Computed values

| compound | system | theory | RPA-corrected E$_{f}$(V_Pt) [eV] |
|---|---|---|---|
| face-centered cubic Pt | neutral V$_{\mathrm{Pt}}$ center | r2SCAN with the RPA's correction | 1.00 |
| NiAs-type BiPt | neutral V$_{\mathrm{Pt}}$ center | r2SCAN with the RPA's correction | 0.83 |